Computed values

| compound | case | theory | remark | result |
|---|---|---|---|---|
| α-cristobalite SiO2(101) with 4.9 single silanols per nm² | reaction O-InMe2* + H → O-InMe(CH2)* + H2 (hydrogen abstraction by a radical; following O-H* + InMe3 → O-InMe2* + CH4; the grafted In is bonded to one O and one OH of the surface), 1.63 nm² cell | r²SCAN+rVV10 | not checked against measurements | activation energy from the adsorbed state 0.24 eV; transition-state energy relative to the separated reactants 0.22 eV; reverse barrier height measured from the adsorbed product state 0.41 eV; overall kinetic barrier (largest E_later − E_earlier over all pairs of states, counting desorption) 0.24 eV |
| H-terminated Si(100)-(2×1), one H per dimer atom | etch step (*Si)2(*SiH)Si(OH) + H2O(g) → (*Si)2Si(OH)2 + *SiH2 (H2O breaking the Si-Si dimer bond), 1.18 nm² slab cell | RPBE//r²SCAN+rVV10 | r2SCAN+rVV10 missed its lab check on barriers | activation energy from the adsorbed state 1.58 eV; transition-state energy relative to the separated reactants 1.42 eV; activation energy of the reverse reaction 1.81 eV |
| silicon monolayer on germanium (001)-(2×1), hydrogen-passivated away from the reaction site | reaction Cl* + H* → HCl(g) (recombinative desorption) at neighbouring atoms of two dimers in one row (Si-Cl and Si-H), in-plane supercell area 2.56 nm² | RPBE//r²SCAN+rVV10 | r2SCAN+rVV10 missed its lab check on barriers; a state with two lone dangling bonds may have a lower, spin-polarized form; the saddle may be that of another motion | activation energy 2.61 eV; reverse reaction barrier relative to the adsorbed product state -0.04 eV; overall kinetic barrier for reaction and desorption (largest cumulative climb between any state and a later one) 2.72 eV |
| amorphous Si3N4 film surface with NH2 and NH site densities of 4.3 and 4.3 nm⁻², respectively | reaction [C5H7O2]* + Hf(NEtMe)4 → NEtMe* + [C5H7O2]Hf(NEtMe)3 (Hf(NEtMe)4 = tetrakis(ethylmethylamido)hafnium) at a full inhibitor layer of acetylacetone (enol) (bound by Hacac + NH2* → C5H7O2* + NH3; 3.4 per nm²), less one molecule per cell,, in-plane cell area 1.16 nm² | optB88-vdW//r²SCAN+rVV10 | not checked against measurements; crowded by its periodic images; from a constrained structure, not a true saddle; its edge-sharing tetrahedra may be unusually reactive; one patch of a glass that a learned potential made; the slab has a lower form | activation barrier from the adsorbed state 3.97 eV |
| amorphous WO3 with 4.1 OH per nm² (a model of tungsten's native oxide) | reaction O-H* + hexyne → O-(hexyne·H)* (hexyne = 3-hexyne), 1.46 nm² cell | HSE06-D3(BJ)//r²SCAN+rVV10 | r2SCAN+rVV10 missed its lab check on barriers; one patch of a glass that a learned potential made | activation barrier from the adsorbed state 0.94 eV; transition-state energy relative to the separated reactants 0.10 eV |